{"formula": "PtHfSr₂O₆", "sg": "C2/m", "case": "neutral strontium vacancy, 30-atom simulation cell", "xc": "DD-RSH-CAM", "remark": "doubtful", "total spin magnetic moment of the cell [μB]": 2}
{"formula": "Ca2GeO4", "sg": "Fddd", "case": "Ga substituting for Ge, 1 in 6", "xc": "AM05", "total spin magnetic moment of the cell [μB]": 0.999, "largest on-site spin moment [μB]": 0.165}
{"formula": "NpOSe", "sg": "P4/nmm", "case": "sulfur-for-selenium substitution, on 1 of 8 sublattice sites", "xc": "SOGGA", "total spin magnetic moment of the cell [μB]": 24, "largest on-site spin moment [μB]": 3.185}
{"formula": "thortveitite-type indium disilicate", "case": "palladium-for-indium substitution, on 1 of 6 sublattice sites", "xc": "DFT (PBEsol)", "total spin magnetic moment of the cell [μB]": 1, "largest on-site spin moment [μB]": 0.575}
{"formula": "CuBS₂", "sg": "I4̄2d", "case": "tin-for-boron substitution, on 1 of 8 sublattice sites", "xc": "DFT (PBEsol)", "remark": "doubtful", "total spin magnetic moment of the cell [μB]": 0.094, "largest on-site spin moment [μB]": 0.018}
{"formula": "3R-silver indium oxide", "case": "tungsten-for-silver substitution, on 1 of 7 sublattice sites", "xc": "PBEsol+SOC", "remark": "doubtful: the moment doesn't fit the electron count, so bands are partly filled on this k-mesh", "total spin magnetic moment of the cell [μB]": 1.602, "largest on-site spin moment [μB]": 0.916, "maximum absolute local orbital moment [μB]": 0.527}
{"formula": "silver dichromate", "sg": "C2/m", "case": "lead-for-silver substitution, on 1 of 6 sublattice sites", "xc": "r2SCAN+rVV10", "total spin magnetic moment of the cell [μB]": 1, "largest on-site spin moment [μB]": 0.269}
{"formula": "HgZnC4N4S4", "sg": "P1", "case": "neutral C-on-N antisite, 28-atom cell", "xc": "mTASK", "total spin magnetic moment of the cell [μB]": 0.998, "largest on-site spin moment [μB]": 0.313}